DFT results

The reaction Si-O + HCl → Si-Cl + H-O of one molecule with one Si-O bond in SiO2 with an amorphous structure (at one 1.62 Å bond picked as typical, with the attacked Si bonded to 4 O, and the leaving O to 2 Si at an angle of 140° to the bond) was studied in r²SCAN+rVV10 (remark: this method missed its lab check on reaction energies; a learned potential made the glass; the attacked bond doesn't fully break), where its energy of the product minus that of the free molecule plus the empty glass equals 1.16 eV.
Within LDA, the layered hexagonal polymorph of Al0.67Sc0.33N (kept unbuckled) with zinc on 6.25% of the metal sites and 2.08% of the nitrogen sites vacant for charge balance (stress-free, one quasi-random Al29Sc16Zn3N47 cell) (remark: not checked against measurements) is found to have a cell parameter a of 3.423 Å and a unit-cell parameter c of 4.233 Å.
the WOCl4 + SiH(CH3)3 → WH(O)Cl3 + SiCl(CH3)3 ligand-exchange transition state in the gas phase (singlet path) was studied in ωB97X-D3(BJ), where its incipient Si–Cl bond distance equals 2.54 Å and its forming-bond Si-Cl Mayer BO equals 0.46.
Within HSE06//r²SCAN+rVV10, the reaction Cl(surface) + 1/2 F2(g) → F(surface) + 1/2 Cl2(g) on F-exchanged Si(111):Cl (one Cl per top Si atom) with 7.8 Cl per nm² converted to F (1.15 nm² cell) (remark: r2SCAN+rVV10 missed its lab check on metals) is found to have a mean reaction energy between zero coverage and this coverage of -2.13 eV.
An O atom (bonded to 1 In and 2 Ga at 1.85 to 2.11 Å) in a-InGaZnO (In:Ga:Zn = 2:2:1) (defect-free, quenched sample 7) was studied in r²SCAN (remark: such values missed their lab check; a learned potential made the glass), where its electric quadrupole coupling constant C_Q of the O-17 nucleus equals 4.58 MHz and its EFG tensor asymmetry equals 0.52.
Within PBEsol ΔSCF on r²SCAN+rVV10 geometries, a C atom (bonded to H, O and 2 C) of intact adsorbed AlMe2(OiPr) on pristine CoSi2(111) terminated by a complete Si–Co–Si triple layer (coverage 0.91 per nm²) (remark: its lab check passed, but had no case like this; at best metastable, as a reacted form is lower) is found to have a BE(C 1s) relative to the Fermi edge with single-line experimental calibration of 286.14 eV.
the reaction TaCl5(g) + 13/2 SiHCl3(g) → TaSi2(s) + 9/2 SiCl4(g) + 13/2 HCl(g) was studied in CCSD(T) with measured sublimation enthalpies and rev-vdW-DF2's formation energy of the solid, where its ΔrH(298 K) equals 2.90 eV.
O-site N in amorphous In-Zn mixed oxide ([In]:[Zn] = 1:1) (at an O site originally bonded to Zn at 1.86 Å, Zn at 1.88 Å, In at 2.07 Å, Fermi level at the conduction band minimum, against ½N2 and ½O2) was studied in HSE06 (relaxed in HSE06) (remark: a learned potential made the glass; not checked against measurements, and a related check on crystals missed; one site in one model), where its formation energy of the defect in the +1 charge state equals 5.17 eV and its formation energy of the defect in the 0 charge state equals 4.32 eV.
Within harmonic transition-state theory on r²SCAN+rVV10//rev-vdW-DF2, the reaction Cu(acac)2* → Cu(CH3C(O)CHC(CH2)O)(acac)* + H* on Al-terminated θ-CuAl2(001) precovered with 21.9 Cu per nm² (1.83 nm² cell, acac: acetylacetonate) (remark: the same calculation in rev-vdW-DF2 missed its lab check on clean surfaces' barriers; counts from the reactant's rearranged layer; the top may be too high, as its layer is in a higher form than the reactant's; the layer is metastable; may be too fast, as any rise to the separated fragments isn't counted) is found to have a log10 of the reactive uptake coefficient per gas-surface collision at T = 300 °C of 0.0.
Within r²SCAN, a Zn atom (neighbours O at 1.95, 1.97, 1.98 and 2.10 Å; nearest metal Zn at 2.69 Å; 5.27 Å from the defect) at an O vacancy (charge +1; the missing O was bonded to 4 Zn; nearest metals Zn at 1.8 Å, Zn at 1.9 Å, Zn at 2.4 Å, Zn at 3.0 Å and Zn at 3.1 Å) in gallium zinc oxide (amorphous, 1 Ga per 5 Zn) (remark: a learned potential made the glass; this form is never the stable one in HSE06) is found to have a Ns↑ − Ns↓ in the atom's PAW sphere of 0.002 electrons, a p contribution to the atom's net spin in its projector augmented-wave (PAW) sphere of 0.002 electrons and a local d spin magnetization in the PAW sphere of 0.001 electrons.
a short-circuited Pt(001)/PbTiO3(001)/Pt(001) capacitor with a tetragonal P4mm film (17 cation planes thick, ending in PbO, fcc Pt strained to fit the film, abrupt single-domain model, with Ca in place of all the outermost cations at its top interface) was studied in PBEsol on r²SCAN+rVV10 geometries (remark: not checked against measurements; carriers spilled into the film in r2SCAN+rVV10, so barriers and fields reflect a pinned band edge, not the interface; such voltages were far off in lab checks, mostly with the wrong sign), where its Vbi at D = 0 (top electron barrier minus bottom) equals -0.57 V.
gaseous CrOBr2⁺ (doublet, cation of: dibromooxochromium) was studied in B2GP-PLYP-D3(BJ)//ωB97X-D3(BJ), where its electronic energy of the S = 3/2 state relative to the S = 1/2 state equals 0.29 eV.